Sn3PbSe4 (#221) by WC (remark: doubtful: it includes the strain energy of another functional's geometry) → PbSe–SnSe mixing energy (Fm-3m endmembers as reference) 5.777 meV per atom
SnPb3Se4 (#221) by PBE → PbSe–SnSe mixing energy (Fm-3m endmembers as reference) 4.861 meV per atom